Computed values

With r²SCAN+D3(BJ)-ATM, we obtain for a Sn_Mg center in tetragonal MgIn8 [I4/mmm, no. 139] (1 out of 4) (remark: doubtful) a substitutional energy of 0.27 eV.

With rVV10, we obtain for a Re_Ta center (site 2 of 2) in 4H(b)-tantalum(IV) selenide (1 out of 12) a substitutional energy of 1.07 eV.